Calculated properties

tetragonal SSe2TeZn4 (No. 82); PBEsol; average electron effective mass: 0.11 m0